DFT results

FeNi$_7$ (space group Cmmm, #65), under uniaxial strain of -2.4% in the [001] direction; DFT-PBEsol; longest distance from Fe to its first shell of neighbours 2.460 Å; mean transverse strain 0.683 %
Fe$_3$Co$_2$Ni (space group Cmmm, #65), (001)-plane biaxial strain: -1%; DFT-PBE; longest distance from Fe to its first shell of neighbours 3.068 Å; strain normal to the (001) plane 1.676 %
FeNi$_3$B$_3$ (space group Cc, #9), (001)-plane biaxial strain: +1.6%; DFT-PBE; longest distance from Fe to its first shell of neighbours 2.176 Å; strain normal to the (001) plane -1.386 %
MnFe$_2$Pt$_4$Ni$_5$ (space group Pmm2, #25), (100)-plane biaxial strain: +1%; DFT (LDA); longest distance from Fe to its first shell of neighbours 2.696 Å; strain normal to the (100) plane -1.210 %